When GaO12P4Rb [#12] is calculated with r²SCAN, the formation energy per atom is -2.34 eV/atom.